First-principles data

| compound | symmetry | case | measured | theory | workfunction [eV] |
|---|---|---|---|---|---|
| epsilon-FeSi-type nickel monosilicide | - | (001) facet, 6.7 Å thick film | NiSi (Pnma): work function = 4.82 eV | DFT-LDA | 4.73 |
| Pt2GeSi | Pmc21 | (010) surface, 18.3 Å film | - | DFT (PBE) | 4.62 |